{"compound": "B1 MgO", "system": "vacancy-B pair (VO–BMg), charge +2, spin 1/2, about Cs symmetry, nucleus: O with 6 Mg at 2.06 to 2.17 Å, 3.67 Å from the atom with the most spin, mean of 2 alike", "method": "HSE06", "net p spin on the atom (in its PAW sphere) [electrons]": 0.013}